crystal  theory  d(C–H) at the transition state for the bond being cleaved [angstrom]  length of the forming H-O bond in the transition state [angstrom]  ν$_{imag}$ of the transition state (magnitude, slab frozen) [cm^-1]  q$_{ads}$(TS), net Bader charge [e]  ZPE correction to the forward barrier [eV]
surface step CHCHCCH* + O* → CHCCHC* + OH* on the (10-15) face of ruthenium  rev-vdW-DF2  1.43  1.28  1657  -1.66  -0.12